Computed values

clean GaAs(110), surface As atom (bonded to 3 Ga, and to Mo of the adsorbate; 0.3 Å below the adsorbate-free surface's top heavy atom) beside intact adsorbed MoO2Cl2, adsorbed at a surface density of 0.74 × 10¹⁴ per cm² by HSE06 ΔSCF on r2SCAN+rVV10 geometries (remark: its lab check passed, but had no case like this) => ΔE_B(As 3d5/2) relative to the substrate line 0.35 eV